At the r²SCAN+rVV10 level, Cs3AcO3 (Imma) shows a field gradient Vzz (Ac) of 69.0 ×10²¹ V/m² and a field gradient's asymmetry (Ac) of 0.79. According to r²SCAN, PdPtAgZn (P4mm) has a field gradient Vzz (Pd) of 3.26 ×10²¹ V/m², a field gradient's asymmetry (Pd) of 0.00, a quadrupole coupling size (Pd) of 52.0 MHz, a highest NQR line (Pd) of 15.6 MHz, a field gradient Vzz (Ag) of -1.96 ×10²¹ V/m² and a field gradient's asymmetry (Ag) of 0.00. At the r²SCAN level, Y3Ni2Ge7 (Cmmm) shows a field gradient Vzz (Ni) of -0.55 ×10²¹ V/m², a field gradient's asymmetry (Ni) of 0.14, a quadrupole coupling size (Ni) of 2.14 MHz and a highest NQR line (Ni) of 1.07 MHz. At the r²SCAN+rVV10 level, GeAs (R-3m) shows a field gradient Vzz (Ge) of -1.87 ×10²¹ V/m², a field gradient's asymmetry (Ge) of 0.00, a quadrupole coupling size (Ge) of 8.87 MHz, a highest NQR line (Ge) of 1.48 MHz, a field gradient Vzz (As) of -10.2 ×10²¹ V/m² and a field gradient's asymmetry (As) of 0.00. At the r²SCAN level, Pt8Zn2As (P4/mmm) shows a field gradient Vzz (Zn) of -0.04 ×10²¹ V/m², a field gradient Vzz (As) of 2.22 ×10²¹ V/m², a field gradient's asymmetry (As) of 0.00, a quadrupole coupling size (As) of 16.7 MHz and a highest NQR line (As) of 8.34 MHz. According to r²SCAN+U, RbK2GdCr2O8 (C2) has a field gradient Vzz (Rb) of -3.01 ×10²¹ V/m², a field gradient's asymmetry (Rb) of 0.05, a quadrupole coupling size (Rb) of 9.70 MHz, a highest NQR line (Rb) of 4.85 MHz, a field gradient Vzz (K) of 0.43 ×10²¹ V/m² and a field gradient's asymmetry (K) of 0.90. According to r²SCAN, Ag6InO8(NO3) (Fmm2) has a field gradient Vzz (In) of -0.39 ×10²¹ V/m², a field gradient's asymmetry (In) of 0.22, a quadrupole coupling size (In) of 7.29 MHz, a highest NQR line (In) of 1.21 MHz, a field gradient Vzz (N) of -1.04 ×10²¹ V/m² and a field gradient's asymmetry (N) of 0.15. At the r²SCAN level, Ca2MnCrN4 (Pmmn) shows a field gradient Vzz (Ca) of -3.23 ×10²¹ V/m², a field gradient's asymmetry (Ca) of 0.84, a quadrupole coupling size (Ca) of 3.18 MHz, a highest NQR line (Ca) of 0.631 MHz, a field gradient Vzz (Mn) of -4.32 ×10²¹ V/m² and a field gradient's asymmetry (Mn) of 0.27.